{"compound": "NiSi", "space_group": "Fm-3m", "method": "GGA-PBE", "density of states at the Fermi level [states/eV per atom]": 0.598, "mean Fermi velocity [10⁵ m/s]": 7.931}
{"compound": "PtZnGe2", "space_group": "P-3m1, no. 164", "system": "constrained to the PtZnSn2 lattice", "method": "r²SCAN", "density of states at the Fermi level [states/eV per atom]": 0.397, "mean Fermi velocity [10⁵ m/s]": 7.425}